Simulation summary

| formula | case | functional | remark | Cl-Zr distance in the product between the atoms that were meant to bond [Å] |
|---|---|---|---|---|
| fluorinated m-ZrO2(-111) with 18.0 F/nm² | ligand transfer F* + SOCl2 → Cl* + SOFCl, which hands Cl to a top Zr atom (originally bonded to 5 F and 3 O), 1.33 nm^2 surface supercell | r2SCAN+rVV10 | other bonds change too; the ligand ends on another atom; the starting site has a lower form; the surface is metastable, as it has a lower form | 4.33 |